First-principles data

When monoclinic Ta2HfSc3P6 in C2/m is calculated with N12, the near-Fermi-level density of states (DOS, window half-width ≈ 0.4 eV) is 0.359 states/eV per atom.